1. the reaction MoO2Cl2* + Si(CH3)3* → MoO2Cl* + SiCl(CH3)3* on Mo(110): rev-vdW-DF2 (remark: this method missed its lab check) activation barrier from the separately adsorbed reactants 2.30 eV